DFT results

bare Ru(0001) slab, MoO2Cl2 adsorbed on a full inhibitor layer of acetic acid (bound by AcOH → C2H3O2* + ½ H2; 7.6 per nm²), less one molecule per cell,, slab cell with a surface area of 1.57 nm² by transition-state theory on r2SCAN+rVV10 (remark: not checked against measurements; the adsorbed precursor is ionized, so this holds only at about one per cell; with estimated vibrations) -> Arrhenius Ea for molecular desorption at 400 °C 0.55 eV, log10 of the prefactor of molecular desorption in s⁻¹ at 400 °C 16.4, lg(k_des/s⁻¹), molecular desorption, T = 250 °C 11.1, lg(k_des/s⁻¹), molecular desorption, T = 400 °C 12.3, lg(k_des/s⁻¹), molecular desorption, T = 550 °C 13.1
bare W(110) slab, MoCl5 adsorbed on a full inhibitor layer of tris(dimethylamino)(methyl)silane (bound by SiMe(NMe2)3 → SiC5H15N2* + C2H6N*; 1.3 per nm²), slab cell with a surface area of 1.48 nm² by transition-state theory on r2SCAN+rVV10 (remark: not checked against measurements; the inhibitors move aside, over an unknown barrier; with estimated vibrations) -> Arrhenius Ea for molecular desorption at 400 °C 3.37 eV, log10 of the prefactor of molecular desorption in s⁻¹ at 400 °C 18.7, lg(k_des/s⁻¹), molecular desorption, T = 250 °C -13.8, lg(k_des/s⁻¹), molecular desorption, T = 400 °C -6.5, lg(k_des/s⁻¹), molecular desorption, T = 550 °C -2.0
amorphous HfO2 surface bearing 6.7 OH groups per nm², H2O adsorbed on a full inhibitor layer of hexamethyldisilazane (bound by SiMe3(NHSiMe3) + H* → SiC3H9* + SiC3H11N; 2.5 per nm²), slab cell with a surface area of 1.19 nm² by transition-state theory on optB88-vdW//r2SCAN+rVV10 (remark: r2SCAN+rVV10 missed its lab check on layers' densities and losses; one patch of a glass that a learned potential made) -> Arrhenius Ea for molecular desorption at 250 °C 0.84 eV, lg(k_des/s⁻¹), molecular desorption, T = 150 °C 6.5, lg(k_des/s⁻¹), molecular desorption, T = 250 °C 8.4, lg(k_des/s⁻¹), molecular desorption, T = 350 °C 9.7, lg(k_des/s⁻¹), molecular desorption, T = 450 °C 10.6
β-phase Si3N4(0001) covered by 6.0 OH and 6.0 NH per nm², bis(cyclopentadienyl)dimethylhafnium adsorbed, slab cell with a surface area of 1.50 nm² by transition-state theory on optB88-vdW//r2SCAN+rVV10 (remark: not checked against measurements; the slab has a lower form) -> Arrhenius Ea for molecular desorption at 250 °C 0.68 eV, lg(k_des/s⁻¹), molecular desorption, T = 150 °C 9.5, lg(k_des/s⁻¹), molecular desorption, T = 250 °C 11.1, lg(k_des/s⁻¹), molecular desorption, T = 350 °C 12.1, lg(k_des/s⁻¹), molecular desorption, T = 450 °C 12.9